Simulation summary

We ran r²SCAN on an O atom (bonded to 1 Ga and 3 Zn; 3.30 Å from the defect) at an O vacancy (charge +2; the missing O was bonded to 3 Zn; nearest metals Zn at 1.8 Å, Zn at 1.9 Å, Ga at 3.0 Å, Ga at 3.1 Å and Ga at 3.2 Å) in gallium zinc oxide (amorphous, 1 Ga per 2 Zn) (remark: not checked against measurements; a learned potential made the glass; includes a lasting rearrangement of the glass; without the cell's charged background, about 0.2 eV higher per unit of positive charge; with the core hole its sign may differ) and found that its initial-state chemical shift of the O 1s binding energy from its mean in the defect-free film is 0.68 eV and its initial-state chemical shift of the O 1s XPS binding energy from the same atom's defect-free value is 0.25 eV. We ran r²SCAN on an O atom (bonded to 2 Ga and 1 Zn; 3.60 Å from the defect) at interstitial H (charge +1; as a hydroxyl; nearest metals Ga at 2.4 Å, Ga at 2.5 Å, Zn at 2.6 Å, Zn at 2.7 Å and Ga at 2.9 Å) in In-Ga-Zn oxide (amorphous, 1:3:6 metal atomic ratio) (remark: not checked against measurements; a learned potential made the glass; without the cell's charged background, about 0.2 eV higher per unit of positive charge; with the core hole its sign may differ) and found that its initial-state chemical shift of the O 1s binding energy from its mean in the defect-free film is 0.01 eV and its initial-state chemical shift of the O 1s XPS binding energy from the same atom's defect-free value is 0.20 eV. We ran r²SCAN on an O atom (neighbours Zn at 2.00 Å (which has 3 O), In at 2.11 Å (6 O), In at 2.20 Å (6 O), Zn at 2.38 Å (4 O); 2.7 Å from the defect) at an O vacancy holding two H (charge 0; as two H on metals; the missing O was bonded to 2 In and 2 Zn; nearest metals In at 2.1 Å, Zn at 2.2 Å, Zn at 2.4 Å, In at 2.8 Å and Zn at 3.0 Å) in indium zinc oxide (amorphous, 1 In per 2 Zn) (remark: not checked against measurements; a learned potential made the glass; includes a lasting rearrangement of the glass; with the core hole its sign may differ) and found that its initial-state chemical shift of the O 1s binding energy from its mean in the defect-free film is -0.20 eV and its initial-state chemical shift of the O 1s XPS binding energy from the same atom's defect-free value is -0.64 eV. We ran r²SCAN on an O atom (bonded to 3 In; 3.48 Å from the defect) at an O vacancy with one H 2.4 Å away (charge -1; as H on metal; the missing O was bonded to 1 In, 1 Ga and 2 Zn; the metals nearest to the vacant site are In at 1.7 Å, In at 1.9 Å, Ga at 2.5 Å, In at 2.5 Å and In at 3.4 Å) in In-Ga-Zn oxide (amorphous, 3:2:1 metal atomic ratio) (remark: not checked against measurements; a learned potential made the glass; it may ionize in a larger cell; metals trap two of the electrons, and in HSE06 such forms are almost never as stable as charge +1; without the cell's charged background, about 0.2 eV higher per unit of positive charge; with the core hole its sign may differ) and found that its initial-state chemical shift of the O 1s binding energy from its mean in the defect-free film is -0.85 eV and its initial-state chemical shift of the O 1s XPS binding energy from the same atom's defect-free value is -0.20 eV. We ran r²SCAN on an O atom (bonded to 4 Zn; 2.91 Å from the defect) at an O vacancy holding one H (charge -1; as H on metal; the missing O was bonded to 5 Zn; nearest metals Zn at 2.0 Å, Zn at 2.0 Å, Zn at 2.2 Å, Zn at 2.4 Å and Zn at 2.5 Å) in amorphous Ga-Zn oxide (Ga:Zn = 1:5) (remark: not checked against measurements; a learned potential made the glass; it may ionize in a larger cell; metals trap two of the electrons, and in HSE06 such forms are almost never as stable as charge +1; without the cell's charged background, about 0.2 eV higher per unit of positive charge; with the core hole its sign may differ) and found that its initial-state chemical shift of the O 1s binding energy from its mean in the defect-free film is -0.27 eV and its initial-state chemical shift of the O 1s XPS binding energy from the same atom's defect-free value is -0.24 eV. When an O atom (bonded to 1 In, 2 Ga and 1 Zn; 3.25 Å from the defect) at an O vacancy holding one H (charge -1; as H on metal; the missing O was bonded to 3 Ga; nearest metals Ga at 1.5 Å, Ga at 2.1 Å, Ga at 2.4 Å, Ga at 3.7 Å and Ga at 3.8 Å) in In-Ga-Zn oxide (amorphous, 1:4:1 metal atomic ratio) is calculated with r²SCAN (remark: not checked against measurements; a learned potential made the glass; metals trap two of the electrons, and in HSE06 such forms are almost never as stable as charge +1; without the cell's charged background, about 0.2 eV higher per unit of positive charge; with the core hole its sign may differ), the initial-state chemical shift of the O 1s binding energy from its mean in the defect-free film is -0.16 eV and the initial-state chemical shift of the O 1s XPS binding energy from the same atom's defect-free value is -0.13 eV. When an O atom (bonded to 1 In, 1 Ga and 2 Zn; 3.72 Å from the defect) at interstitial H (charge +1; as a hydroxyl; nearest metals Ga at 2.4 Å, Zn at 2.5 Å, In at 2.6 Å, In at 3.1 Å and Zn at 3.1 Å) in amorphous phase of InGaZnO₄ (3 K/ps quench) is calculated with r²SCAN (remark: not checked against measurements; a learned potential made the glass; without the cell's charged background, about 0.2 eV higher per unit of positive charge; with the core hole its sign may differ), the initial-state chemical shift of the O 1s binding energy from its mean in the defect-free film is 0.14 eV and the initial-state chemical shift of the O 1s XPS binding energy from the same atom's defect-free value is 0.23 eV. We ran r²SCAN on an O atom (bonded to 1 In and 2 Ga; 2.74 Å from the defect) at an O vacancy with one H 2.1 Å away (charge -1; as H on metal; the missing O was bonded to 1 In and 2 Ga; the metals nearest to the vacant site are Ga at 1.6 Å, Ga at 1.6 Å, In at 2.3 Å, Ga at 3.5 Å and Ga at 3.8 Å) in In-Ga-Zn oxide (amorphous, 2:3:1 metal atomic ratio) (remark: not checked against measurements; a learned potential made the glass; metals trap two of the electrons, and in HSE06 such forms are almost never as stable as charge +1; without the cell's charged background, about 0.2 eV higher per unit of positive charge; with the core hole its sign may differ) and found that its initial-state chemical shift of the O 1s binding energy from its mean in the defect-free film is -0.28 eV and its initial-state chemical shift of the O 1s XPS binding energy from the same atom's defect-free value is -0.02 eV. When an O atom (bonded to 3 Ga; 3.73 Å from the defect) at an O vacancy with one H 3.2 Å away (charge -1; as H on metal; the missing O was bonded to 3 Ga; the metals nearest to the vacant site are Ga at 1.6 Å, In at 1.8 Å, Ga at 2.1 Å, Ga at 3.1 Å and Ga at 3.4 Å) in indium gallium oxide (amorphous, 1 In per 5 Ga) is calculated with r²SCAN (remark: not checked against measurements; a learned potential made the glass; metals trap two of the electrons, and in HSE06 such forms are almost never as stable as charge +1; without the cell's charged background, about 0.2 eV higher per unit of positive charge; with the core hole its sign may differ), the initial-state chemical shift of the O 1s binding energy from its mean in the defect-free film is 0.82 eV and the initial-state chemical shift of the O 1s XPS binding energy from the same atom's defect-free value is 0.17 eV. We ran r²SCAN on an O atom (bonded to 4 Ga; 3.42 Å from the defect) at an O vacancy holding two H (charge +2; as one H on metal and a hydroxyl; the missing O was bonded to 3 Ga; nearest metals Ga at 1.9 Å, Ga at 2.3 Å, Ga at 2.5 Å, Ga at 2.7 Å and Ga at 2.9 Å) in amorphous-phase Ga₂O₃ (remark: not checked against measurements; a learned potential made the glass; without the cell's charged background, about 0.2 eV higher per unit of positive charge; with the core hole its sign may differ) and found that its initial-state chemical shift of the O 1s binding energy from its mean in the defect-free film is -0.07 eV and its initial-state chemical shift of the O 1s XPS binding energy from the same atom's defect-free value is 0.04 eV. We ran r²SCAN on an O atom (bonded to 3 In; 3.93 Å from the defect) at an O vacancy (charge 0; the missing O was bonded to 3 In; nearest metals In at 1.5 Å, In at 2.3 Å, In at 2.8 Å, In at 3.8 Å and In at 3.9 Å) in amorphous In-Ga-Zn oxide (In:Ga:Zn = 4:1:1) (remark: not checked against measurements; a learned potential made the glass; includes a lasting rearrangement of the glass; with the core hole its sign may differ) and found that its initial-state chemical shift of the O 1s binding energy from its mean in the defect-free film is -0.31 eV and its initial-state chemical shift of the O 1s XPS binding energy from the same atom's defect-free value is 0.10 eV. When an O atom (bonded to 3 In and 1 Zn; 3.12 Å from the defect) at an O vacancy holding one H (charge +1; as H on metal; the missing O was bonded to 3 In and 1 Zn; nearest metals In at 2.1 Å, In at 2.2 Å, In at 2.5 Å, Zn at 2.7 Å and In at 3.6 Å) in amorphous In-Zn oxide (In:Zn = 2:1) is calculated with r²SCAN (remark: not checked against measurements; a learned potential made the glass; includes a lasting rearrangement of the glass; without the cell's charged background, about 0.2 eV higher per unit of positive charge; with the core hole its sign may differ), the initial-state chemical shift of the O 1s binding energy from its mean in the defect-free film is 0.17 eV and the initial-state chemical shift of the O 1s XPS binding energy from the same atom's defect-free value is 0.02 eV. We ran r²SCAN on an O atom (bonded to 4 In; 3.29 Å from the defect) at interstitial H (charge -1; as H on metal; nearest metals In at 1.9 Å, In at 2.0 Å, In at 2.9 Å, Zn at 3.1 Å and Zn at 3.4 Å) in indium zinc oxide (amorphous, 5 In per 1 Zn) (remark: not checked against measurements; a learned potential made the glass; usually not the lowest form at this charge; without the cell's charged background, about 0.2 eV higher per unit of positive charge; with the core hole its sign may differ) and found that its initial-state chemical shift of the O 1s binding energy from its mean in the defect-free film is 0.61 eV and its initial-state chemical shift of the O 1s XPS binding energy from the same atom's defect-free value is 0.13 eV. We ran r²SCAN on an O atom (bonded to 2 In and 1 Zn; 2.32 Å from the defect) at interstitial H (charge +1; as a hydroxyl; nearest metals In at 2.4 Å, In at 2.4 Å, Ga at 2.4 Å, Zn at 2.6 Å and Zn at 3.2 Å) in In-Ga-Zn oxide (amorphous, 3:1:2 metal atomic ratio) (remark: not checked against measurements; a learned potential made the glass; without the cell's charged background, about 0.2 eV higher per unit of positive charge; with the core hole its sign may differ) and found that its initial-state chemical shift of the O 1s binding energy from its mean in the defect-free film is -0.40 eV and its initial-state chemical shift of the O 1s XPS binding energy from the same atom's defect-free value is 0.10 eV. When an O atom (bonded to 1 In, 2 Ga and 1 Zn; 3.31 Å from the defect) at an O vacancy (charge +2; the missing O was bonded to 1 In, 2 Ga and 1 Zn; nearest metals In at 2.2 Å, Ga at 2.3 Å, Ga at 2.3 Å, Zn at 2.4 Å and Ga at 3.2 Å) in In-Ga-Zn oxide (amorphous, 1:2:1 metal atomic ratio) is calculated with r²SCAN (remark: not checked against measurements; a learned potential made the glass; includes a lasting rearrangement of the glass; without the cell's charged background, about 0.2 eV higher per unit of positive charge; with the core hole its sign may differ), the initial-state chemical shift of the O 1s binding energy from its mean in the defect-free film is 0.57 eV and the initial-state chemical shift of the O 1s XPS binding energy from the same atom's defect-free value is 0.66 eV. We ran r²SCAN on an O atom (bonded to 2 Ga and 2 Zn; to 2 Ga and 1 Zn without the defect; 2.80 Å from the defect) at an O vacancy with one H 3.6 Å away (charge -1; as H on metal; the missing O was bonded to 1 Ga and 3 Zn; the metals nearest to the vacant site are Zn at 1.2 Å, Ga at 1.6 Å, Zn at 2.4 Å, Ga at 3.0 Å and Ga at 3.5 Å) in amorphous In-Ga-Zn oxide (In:Ga:Zn = 1:3:2) (remark: not checked against measurements; a learned potential made the glass; metals trap two of the electrons, and in HSE06 such forms are almost never as stable as charge +1; without the cell's charged background, about 0.2 eV higher per unit of positive charge; with the core hole its sign may differ) and found that its initial-state chemical shift of the O 1s binding energy from its mean in the defect-free film is 0.59 eV and its initial-state chemical shift of the O 1s XPS binding energy from the same atom's defect-free value is 0.38 eV. We ran r²SCAN on an O atom (neighbours Ga at 1.85 Å (which has 4 O), Zn at 1.86 Å (3 O), Zn at 1.92 Å (4 O); 3.38 Å from the defect) at an O vacancy holding one H (charge +1; as H on metal; the missing O was bonded to 2 In and 1 Zn; nearest metals In at 2.1 Å, Zn at 2.5 Å, Zn at 2.6 Å, In at 2.7 Å and Zn at 3.2 Å) in amorphous In-Ga-Zn oxide (In:Ga:Zn = 2:1:2) (remark: not checked against measurements; a learned potential made the glass; without the cell's charged background, about 0.2 eV higher per unit of positive charge; with the core hole its sign may differ) and found that its initial-state chemical shift of the O 1s binding energy from its mean in the defect-free film is -0.31 eV and its initial-state chemical shift of the O 1s XPS binding energy from the same atom's defect-free value is -0.70 eV. When an O atom (bonded to 2 In and 2 Zn; 3.31 Å from the defect) at interstitial H (charge -1; as H on metal; nearest metals Zn at 1.6 Å, In at 1.9 Å, Zn at 2.7 Å, Zn at 3.0 Å and Zn at 3.1 Å) in indium zinc oxide (amorphous, 1 In per 3 Zn) is calculated with r²SCAN (remark: not checked against measurements; a learned potential made the glass; usually not the lowest form at this charge; without the cell's charged background, about 0.2 eV higher per unit of positive charge; with the core hole its sign may differ), the initial-state chemical shift of the O 1s binding energy from its mean in the defect-free film is -0.04 eV and the initial-state chemical shift of the O 1s XPS binding energy from the same atom's defect-free value is -0.04 eV. When an O atom (bonded to 2 In and 2 Zn; to 1 In and 2 Zn without the defect; 2.57 Å from the defect) at interstitial H (charge -1; as H on metal; nearest metals Zn at 1.7 Å, In at 1.9 Å, Zn at 2.2 Å, Zn at 3.3 Å and In at 3.5 Å) in In-Ga-Zn oxide (amorphous, 5:1:6 metal atomic ratio) is calculated with r²SCAN (remark: not checked against measurements; a learned potential made the glass; usually not the lowest form at this charge; without the cell's charged background, about 0.2 eV higher per unit of positive charge; with the core hole its sign may differ), the initial-state chemical shift of the O 1s binding energy from its mean in the defect-free film is -0.24 eV and the initial-state chemical shift of the O 1s XPS binding energy from the same atom's defect-free value is 0.17 eV. We ran r²SCAN on an O atom (bonded to 2 Ga and 1 Zn; 3.22 Å from the defect) at an O vacancy (charge +2; the missing O was bonded to 2 Ga and 2 Zn; nearest metals Ga at 2.2 Å, Ga at 2.4 Å, Zn at 2.5 Å, Zn at 2.8 Å and Ga at 3.4 Å) in gallium zinc oxide (amorphous, 5 Ga per 1 Zn) (remark: not checked against measurements; a learned potential made the glass; without the cell's charged background, about 0.2 eV higher per unit of positive charge; with the core hole its sign may differ) and found that its initial-state chemical shift of the O 1s binding energy from its mean in the defect-free film is -0.41 eV and its initial-state chemical shift of the O 1s XPS binding energy from the same atom's defect-free value is 0.24 eV. We ran r²SCAN on an O atom (bonded to 2 In and 3 Zn; 3.03 Å from the defect) at interstitial H (charge -1; as H on metal; nearest metals In at 1.8 Å, Zn at 2.7 Å, In at 2.8 Å, Zn at 2.9 Å and Zn at 2.9 Å) in indium zinc oxide (amorphous, 1 In per 5 Zn) (remark: not checked against measurements; a learned potential made the glass; usually not the lowest form at this charge; includes a lasting rearrangement of the glass; without the cell's charged background, about 0.2 eV higher per unit of positive charge; with the core hole its sign may differ) and found that its initial-state chemical shift of the O 1s binding energy from its mean in the defect-free film is -0.11 eV and its initial-state chemical shift of the O 1s XPS binding energy from the same atom's defect-free value is -0.14 eV. When an O atom (bonded to 4 In; 3.74 Å from the defect) at interstitial H (charge -1; as H on metal; nearest metals In at 1.7 Å, Zn at 2.2 Å, Ga at 3.0 Å, In at 3.1 Å and In at 3.5 Å) in amorphous In-Ga-Zn oxide (In:Ga:Zn = 10:1:1) is calculated with r²SCAN (remark: not checked against measurements; a learned potential made the glass; usually not the lowest form at this charge; includes a lasting rearrangement of the glass; without the cell's charged background, about 0.2 eV higher per unit of positive charge; with the core hole its sign may differ), the initial-state chemical shift of the O 1s binding energy from its mean in the defect-free film is 0.51 eV and the initial-state chemical shift of the O 1s XPS binding energy from the same atom's defect-free value is -0.03 eV. When an O atom (bonded to 2 In, 1 Ga and 1 Zn; 3.39 Å from the defect) at an O vacancy with one H 2.8 Å away (charge -1; as H on metal; the missing O was bonded to 3 In; the metals nearest to the vacant site are In at 1.9 Å, In at 2.0 Å, In at 2.5 Å, In at 3.1 Å and In at 3.2 Å) in In-Ga-Zn oxide (amorphous, 4:2:3 metal atomic ratio) is calculated with r²SCAN (remark: not checked against measurements; a learned potential made the glass; metals trap two of the electrons, and in HSE06 such forms are almost never as stable as charge +1; without the cell's charged background, about 0.2 eV higher per unit of positive charge; with the core hole its sign may differ), the initial-state chemical shift of the O 1s binding energy from its mean in the defect-free film is -0.17 eV and the initial-state chemical shift of the O 1s XPS binding energy from the same atom's defect-free value is 0.07 eV. When an O atom (bonded to 1 Ga and 2 Zn; 3.18 Å from the defect) at an O vacancy holding one H (charge -1; as H on metal; the missing O was bonded to 1 Ga and 2 Zn; nearest metals Ga at 1.7 Å, Zn at 2.0 Å, Zn at 2.3 Å, Zn at 2.8 Å and Ga at 3.6 Å) in gallium zinc oxide (amorphous, 1 Ga per 1 Zn) is calculated with r²SCAN (remark: not checked against measurements; a learned potential made the glass; it may ionize in a larger cell; metals trap two of the electrons; without the cell's charged background, about 0.2 eV higher per unit of positive charge; with the core hole its sign may differ), the initial-state chemical shift of the O 1s binding energy from its mean in the defect-free film is -0.47 eV and the initial-state chemical shift of the O 1s XPS binding energy from the same atom's defect-free value is 0.48 eV.